Computed values

Q: What does LC-ωPBE + transition-state theory with a kT/h prefactor give for the Si dangling bond with one O and two C back-bonds close to the interface between a SiO₂ overlayer and 3C-SiC(001) (0.8 Å into the 3C-SiC from interface 1, total charge 0, reaction: Si• + H2O → Si-OH + H) (remark: one path at one site in one model; the bonds that change differ from those named; a higher saddle may be missing; the products have a lower arrangement; not checked against measurements)?
A: The log10 of the zero-point-corrected reverse rate per second (at 125 °C) is 0.4 and the log10 of the zero-point-corrected reverse rate per second (at 400 °C) is 5.8.

Q: What does r²SCAN give for boron on the lanthanum site (B_La) in hexagonal La₂O₃ (P3̄m1, trigonal) (remark: the spin is unsure; this charge state isn't settled)?
A: The local moment on the B atom (charge +3, in its PAW sphere) is 0.00 μB and the local moment on the B atom (charge -1, in its PAW sphere) is 0.00 μB.

Task: estimate the GGA-PBEsol result for Cr solute atom at a CSL interface of Cu(111) and Ru(0001) (one solute atom per 0.72 nm², matched at 13:12 surface cells, rotated by 16.1°, Ru strained by -2.7% and -2.7%) (remark: not checked against measurements; an idealized interface, with no sites tried inside the Ru).
Answer: segregation energy from a substitutional site in bulk Cu (negative if bound) (most stable site) -0.42 eV

Q: What does r²SCAN give for an O atom (bonded to 1 Ga and 2 Zn; 2.74 Å from the defect) at an O vacancy holding one H (charge -1; as H on metal; the missing O was bonded to 2 Ga and 2 Zn; nearest metals Ga at 1.7 Å, Zn at 2.1 Å, Ga at 2.3 Å, Zn at 2.4 Å and Zn at 2.8 Å) in amorphous GaZnO_x (Ga/Zn = 1/1) (remark: such values missed their lab check; a learned potential made the glass; it may ionize in a larger cell; metals trap two of the electrons)?
A: The quadrupole coupling C_Q of ¹⁷O is 4.53 MHz and the field-gradient asymmetry η is 0.84.

Task: estimate the r2SCAN+rVV10 result for an orthorhombic (Pca2_1) HfO₂(001) ferroelectric capacitor with Mo(110) electrodes at zero bias (8 cation planes thick, bcc Mo strained to fit the film, abrupt single-domain model, polarization counted from cubic fluorite, with 1/2 O added and 1/2 H added for each outermost cation at its top interface, polarized away from the top interface) (remark: not checked against measurements; includes any change in the interface's reconstruction).
Answer: energy change from the stoichiometric interface (relative to O2 and H2 at 0 K, uncorrected) -4.78 eV per OH added

Q: What does RPBE//rev-vdW-DF2 give for the cleavage of HCOOH* into HCOO* and H* on the (101̄5) face of ruthenium predosed with 2.4 Me-amd per square nanometre (1.69 nm² cell, Me-amd: N,N'-dimethylacetamidinate) (remark: not checked against measurements)?
A: The reaction energy (each species adsorbed separately) is -1.00 eV.

Q: What does r2SCAN molecular dynamics give for the P primary knock-on atom (PKA) in cubic InP (F4̄3m, cubic) (bonded to 4 In, 144-atom cell at 0 K, kicked along [0.17 -1 0.01], 48° from pointing at a bonded neighbour, on a line that passes 1.7 Å from the In atom 4.6 Å ahead) (remark: not checked against measurements; from the kinematics of one head-on collision with a free atom)?
A: The minimum H ion energy to give the threshold recoil (for any lasting damage) is 123 eV, the minimum He ion energy to give the threshold recoil (for any lasting damage) is 37.0 eV, the minimum B ion energy to give the threshold recoil (for any lasting damage) is 19.6 eV, the minimum F ion energy to give the threshold recoil (for any lasting damage) is 15.9 eV, the minimum Ar ion energy to give the threshold recoil (for any lasting damage) is 15.2 eV and the minimum As ion energy to give the threshold recoil (for any lasting damage) is 18.1 eV.

Task: estimate the HSE06 result for an O vacancy with added NH near the interface of monoclinic HfO2(001) on amorphous SiO2 (0.7 Å into the monoclinic HfO2 from interface 1) (remark: one site in one model; not checked against measurements).
Answer: passivation reaction energy (negative if exothermic) exchanging atoms with N2 molecules and H2 molecules (Fermi level at mid-gap of monoclinic HfO2) 0.15 eV and passivation reaction energy (negative if exothermic) from NH3, releasing H2 (Fermi level at mid-gap of monoclinic HfO2) 1.27 eV

Task: estimate the ωB97M-V/SMD//B3LYP-D4 result for the TS1 structure on the aqueous-phase pathway for Ti–O scission of Ti(OH)₃-OTi(OH)₃ (a molecular model of TiO₂) by the HF₂⁻ anion (6 further explicit waters, etchant at 1 mol/L, a path on which the metal first binds the new group; at this point: Ti-F forms).
Answer: Ti-O Wiberg bond order (bond to the leaving group) 1, intrinsic atomic orbital charge on the central Ti 1.50 e, intrinsic atomic orbital charge on the leaving O -0.73 e and Ti-F Wiberg bond order (forming bond) 0.08

Task: estimate the r2SCAN on HSE06 geometries result for Au on Hf's site in HfZrO4 (Pc) (polar orthorhombic phase, Hf and Zr in alternate (001) planes, charge -2, spin 1/2, about C1 symmetry, nucleus: O with 1 Hf at 2.14 Å, 2 Zr at 2.15 to 2.23 Å and 1 Au at 2.24 Å, 2.24 Å from the atom with the most spin) (remark: in a test radical the isotropic part was over 25% off the all-electron value).
Answer: isotropic ¹⁷O hyperfine coupling a -56.4 MHz and axial ¹⁷O hyperfine coupling b (A∥ = a + 2b) -15.2 MHz

Q: What does G0W0@ωB97X-D3(BJ)//ωB97X-D3(BJ) give for gaseous HfF3(NMe2) (name: (dimethylamido)trifluorohafnium) (remark: not checked against measurements)?
A: The binding energy of occupied level 13 (counted from the highest, with levels of like energy grouped) is 27.9 eV, the binding energy of occupied level 14 (counted from the highest, with levels of like energy grouped) is 35.3 eV and the binding energy of occupied level 15 (counted from the highest, with levels of like energy grouped) is 35.9 eV.

Q: What does r²SCAN give for a pair made of copper in an interstitial position and germanium on the silicon site (Cuᵢ–Ge_Si) in alpha-quartz O₂Si (charge +1)?
A: The Bader charge of Si (mean over 2 atoms 4.0 Å from the defect's centre) is 3.25 e.

Task: estimate the r2SCAN with HSE06 band edges result for Rh on Ba's site in tetragonal BaTiO3 (P4mm) (remark: the perfect host is probably unstable at 0 K; less sure for a partly filled d or f shell; the host's gap is unsure).
Answer: transition level above valence band (+3/+2) 0.58 eV, transition level below conduction band (+3/+2) 2.72 eV, transition level above valence band (+2/+1) 0.88 eV, transition level below conduction band (+2/+1) 2.43 eV, transition level above valence band (+1/0) 2.13 eV and transition level below conduction band (+1/0) 1.18 eV

Q: What does ωB97X-D3(BJ) give for the encounter complex for gas-phase conversion of SiH₃N(CH₃)₂ and BBr₃ into SiH₂BrN(CH₃)₂ and BHBr₂ by ligand exchange (singlet)?
A: The Si-H distance (bond that the reaction breaks) is 1.47 Å, the Si-H Mayer bond order (bond that the reaction breaks) is 0.97, the B-Br distance (bond that the reaction breaks) is 2.01 Å, the B-Br Mayer bond order (bond that the reaction breaks) is 1.10, the Si-Br distance (bond that the reaction forms) is 3.17 Å and the Si-Br Mayer bond order (bond that the reaction forms) is 0.09.

Task: estimate the HSE06 ΔSCF result for a Si atom (bonded to 1 F at 1.59 Å, 2 O at 1.60 to 1.62 Å and 1 Si at 2.32 Å; bonded to the added F; 1.3 Å into the amorphous SiO2 from the interface) at a Si dangling bond (backed by two O and one Si) with added F (charge 0; 1.7 Å into the amorphous SiO2 from the interface) in a stack of SiO2 on Si0.75Ge0.25(110) strained to Si (remark: atoms' shifts narrowly missed their lab check; one small model of the interface; the frozen core made Si's shifts 12% too large in test molecules).
Answer: core-level Si 2p binding-energy shift (relative to the same atom without the defect) 0.85 eV

Q: What does RPBE//rev-vdW-DF2 give for HCOOH* dissociation to CHOH* + O* on C₆H₆/Mo(110) with 1.7 C₆H₆ species/nm² (1.75 nm² cell) (remark: not checked against measurements)?
A: The reaction energy (each species adsorbed separately) is -1.08 eV.

Task: estimate the r2SCAN+rVV10//rev-vdW-DF2 result for the reaction Ir(C2H4)2(acac)* → Ir(C2H4)(acac)* + C2H4* on Ir(111) precovered with 15.5 Zn per nm² (1.61 nm² cell, acac: acetylacetonate) (remark: the same calculation in rev-vdW-DF2 missed its lab check on clean surfaces' barriers).
Answer: activation barrier from the adsorbed reactant 0.74 eV and energy of the transition state relative to the gas-phase reactant -0.29 eV

Q: What does transition-state theory on RPBE give for an isolated W adatom on Cu(100) whose top layer contains Pt at a fraction of 1/4 (remark: not checked against measurements; the search for paths was incomplete; a lower route may have been missed; a lower site may have been missed; the adatom is metastable, as it's lower once it enters or rearranges the surface; a saddle lies slightly off the traced path; functionals disagree on its spin; the added element's arrangement is assumed; the prefactor is assumed, and may be tenfold off)?
A: The rate per path of hopping in the easiest direction (25 °C) is 1.5 s⁻¹, the rate per path of hopping in the easiest direction (100 °C) is 650 s⁻¹, the rate per path of hopping in the easiest direction (250 °C) is 710000 s⁻¹ and the rate per path of hopping in the easiest direction (400 °C) is 3.6e+07 s⁻¹.

Q: What does RPBE ΔSCF on r2SCAN+rVV10 geometries give for a surface Ni atom (bonded to 9 Ni, and to C of the adsorbate; 0.1 Å above the adsorbate-free surface's top heavy atom; one of 6 alike) beside reacted Mo(CO)6 (split into C5MoO5 (on Ni) and CO (on Ni)) on bare Ni(111) (coverage 1.20 per nm²) (remark: its lab check passed, but had no case like this; other products may be lower; about the mean of a spin-split line)?
A: The core-level Ni 2p3/2 binding-energy shift (relative to the substrate's own line) is 0.08 eV.

Q: What does transition-state theory with Eckart tunneling on ωB97M-V//ωB97X-D3(BJ) give for the gas-phase conversion of WF₆ to WBrF₅ via protonolysis by HBr with release of HF (remark: this method missed its lab check on rates; part of the path wasn't followed, so the barrier may be higher)?
A: The log10 of the reaction probability per collision (100 °C, high-pressure limit) is -19.2, the log10 of the reaction probability per collision (200 °C, high-pressure limit) is -15.9, the log10 of the reaction probability per collision (300 °C, high-pressure limit) is -13.6 and the log10 of the reaction probability per collision (400 °C, high-pressure limit) is -12.1.

Q: What does r2SCAN+rVV10 give for a Cl atom (bonded to Al) of intact adsorbed AlCl3 on fluorinated (001)-oriented m-HfO₂ slab with 7.6 bridge-bonded F atoms per nm² (coverage 0.95 per nm²) (remark: one of several forms of this termination; the surface is metastable, as it has a lower form)?
A: The bond length Cl-Al is 2.09 Å and the height above the adsorbate-free surface's top heavy atom is 2.8 Å.

Q: What does r2SCAN+rVV10 with PBEsol's Born charges and ε∞ give for perovskite BaTiO3 with 2 Bi for Ba and 2 Sc for Ti in 8 formula units (one quasi-random cell, stress-free, space group Cm, pseudocubic axes a ≤ b ≤ c, single domain at 0 K and fixed strain) (remark: this method missed its lab check; the cell is polar, so this may be a frozen ferroelectric's response)?
A: The lowest principal static permittivity is 18.3, the middle principal static permittivity is 57.0 and the highest principal static permittivity is 86.9.

Task: estimate the r2SCAN+rVV10 on r2SCAN geometries result for Rh interstitial in a-SiBCN with 8% H (charge +1, Fermi level at mid-gap, mean over cells' lowest sites) (remark: not checked against measurements; the glass is a bond-switching model; the guest binds to a flaw of the glass in some cells; charge or spin leaves the guest in some cells; an electronic state is unsure; the glass settled further in some cells).
Answer: solution energy (against bulk Rh) 0.18 eV and solution energy (against a free Rh atom) -5.61 eV

Q: What does PBEsol on r2SCAN geometries give for amorphous W₆₄B₂₀N₁₆ with one W atom replaced by Au (mean over sites) (remark: not checked against measurements; a learned potential made the glass)?
A: The substitution energy (against bulk Au and bulk W) is 1.68 eV.